{"compound": "LaNiRuGe2", "space_group": "I-4m2", "method": "r2SCAN", "net spin moment [μ_B/atom]": 0.00}
{"compound": "Pb", "space_group": "Fm-3m", "method": "r2SCAN", "net spin moment [μ_B/atom]": 0.00}